First-principles data

diamond cubic Si in #227, substitutional Se adjacent to substitutional Ga (Se_Si–Ga_Si), charge 0, spin 1/2, about C3v symmetry, nucleus: Si with 3 Si at 2.34 Å and 1 Se at 2.49 Å, with the most spin, mean of 3 alike by r2SCAN on HSE06 geometries (remark: probably depends on the cell's size) -> local spin population from Voronoi analysis 0.112 electrons
the reaction SiH3Cl* → SiH2Cl* + H* on Si-terminated tetragonal MoSi2(112) precovered with 6.5 Br per nm², 1.24 nm² cell by rev-vdW-DF2 (remark: this method missed its lab check on clean surfaces' barriers; the layer has a lower arrangement that the search missed; the barrier may be too high, as the path starts above the reactants' lowest state; the surface itself rearranges; the layer rearranges into a higher form than its reference, and a lower one may exist) -> transition-state level on the energy profile, with the gas-phase reactant as zero 0.63 eV
shorted capacitor of polar (Pca21) Hf0.5Zr0.5O2 (001) on Ti-ended TiN(111) and under Ir(111), 8 cation planes thick, ordered alloy, rock-salt TiN and fcc Ir strained to fit the film, abrupt single-domain model, polarization counted from cubic fluorite, polarized toward the top interface, at the interface that the polarization points away from by r2SCAN+rVV10 (remark: not checked against measurements; the top electrode is strained by up to 6.9%) -> number of contacts from film O to electrode Ti, normalized by interface area 22.7 per nm², min. contact length (film O to electrode Ti) 2.06 Å, average O(film)–Ti(electrode) contact distance 2.15 Å, number of contacts from film Zr to electrode Ti, normalized by interface area 12.6 per nm², min. contact length (film Zr to electrode Ti) 2.97 Å, average Zr(film)–Ti(electrode) contact distance 3.45 Å
Ga2O3 in non-crystalline form, reaction Ga-O + H2 → Ga-H + H-O of one molecule with one Ga-O bond, at one 1.87 Å bond picked as typical, with the attacked Ga bonded to 4 O, and the leaving O to 3 Ga at angles of 111° and 121° to the bond by r2SCAN+rVV10 (remark: barely checked against measurements; a learned potential made the glass; other bonds change too; probably about 0.2 eV too low, to judge by coupled cluster on molecules; the search is unsure in glasses with a metal; reducing the cations instead may be far more favourable) -> energy of the transition state with respect to the separated reactants (free molecule and glass) 2.23 eV, barrier height from the molecule's lowest-energy configuration adjacent to the bond 1.23 eV
a-In-Zn-O (cation ratio In:Zn = 1:1), O atom (bonded to 1 In and 3 Zn at 1.99 to 2.18 Å), defect-free, quenched sample 6 by LAK on r2SCAN geometries (remark: such values missed their lab check; a learned potential made the glass) -> ¹⁷O NMR quadrupolar coupling parameter C_Q 3.13 MHz
vacuum-separated HfO2 (101) slab containing 8 cation layers and constructed from the monoclinic structure (space group P21/c), with 3 H2O taken up on each face per 41 Å² cell by r2SCAN+rVV10 (remark: not checked against measurements) -> mean cation Bader charge Q_B in cation layer 1 from the surface, averaged over the upper and lower faces 2.65 e, mean cation Bader charge Q_B in cation layer 2 from the surface, averaged over the upper and lower faces 2.66 e, mean cation Bader charge Q_B in cation layer 3 from the surface, averaged over the upper and lower faces 2.65 e, mean cation Bader charge Q_B in cation layer 4 from the surface, averaged over the upper and lower faces 2.66 e
sixfold-coordinated site on ScF3(100), reaction Sc(PMe3)* + PMe3(g) → Sc(PMe3)2* at a top Sc atom (originally bonded to 6 F), 1.62 nm² cell by ωB97M-V//r2SCAN+rVV10 (remark: not checked against measurements; a state may be metastable) -> ligand-uptake reaction energy 0.02 eV
N2 on Ir(100) by optB88-vdW//rev-vdW-DF2 (remark: the same calculation in rev-vdW-DF2 missed its lab check on binding energies) -> ΔG of adsorption at 200 °C and a pressure of 10 Pa, harmonic adsorbate model 0.41 eV, ΔG of adsorption at 300 °C and a pressure of 10 Pa, harmonic adsorbate model 0.63 eV, ΔG of adsorption at 400 °C and a pressure of 10 Pa, harmonic adsorbate model 0.85 eV
α-cristobalite SiO2(101) surface with a single-silanol density of 4.9 nm⁻², reaction O-SiH2(NEt2)* + O3 → O-SiH2(NEtCHMe-OOOH)* (oxidant's insertion; following O-H* + SiH2(NEt2)2 → O-SiH2(NEt2)* + HNEt2; the grafted Si is bonded to one O of the surface), 1.63 nm² cell by HSE06-D3(BJ)//r2SCAN+rVV10 with a ωB97M-V cluster correction (remark: not checked against measurements; one determinant describes ozone poorly; other bonds change too) -> ΔE‡ (from an intermediate) 0.37 eV
SiO2 on the polar faces of GaN, N vacancy (charge +1; 1.3 Å into the GaN from the interface at the Ga face (0001) of GaN; nearest its centre are O at 0.1 Å, Ga at 2.0 Å and Ga at 2.0 Å) in a stack by PBEsol on HSE06 geometries (remark: atoms' shifts narrowly missed their lab check; one small model of the interface; atoms move off their sites) -> initial-state O 1s XPS shift produced by the defect at a single atomic site 0.1 Å from its center 2.87 eV, defect-induced Ga 2p core-level binding energy shift (initial-state approximation, mean of 2 atoms at 2.0 Å from the defect centre, lower-valued of 2 groups there) 0.64 eV, defect-induced initial-state Ga 2p binding-energy shift for one atom 2.0 Å from the defect center (higher-valued of 2 site types at that distance) 0.72 eV, initial-state Ga 2p XPS shift produced by the defect at a single atomic site 2.3 Å from its center 1.20 eV, initial-state O 1s XPS shift produced by the defect at a single atomic site 3.0 Å from its center 0.71 eV, initial-state ΔBE(N 1s) due to the defect (avg. of 2 atoms, 3.1 Å from defect center) 0.45 eV
zinc-blende GaAs in F-43m, S on As's site next to a vacancy of Ga, net spin 1 μB at charge -1 and 0 μB at charge -2 by DD-r2SCAN (remark: from an extrapolated curve; such barriers missed their lab check, and real ones can be far lower) -> classical hole-capture energy barrier from the crossing of the configuration-coordinate curves, initial charge -2 0.42 eV
Hf(HN(CH3)2)(N(CH3)2)(NH2) adsorbed on Hf/N-terminated HfN(100) by optB88-vdW//rev-vdW-DF2 (remark: the same calculation in rev-vdW-DF2 missed its lab check) -> formation energy ΔE_f with respect to solid hafnium and gaseous CH4, NH3 and H2 -0.15 eV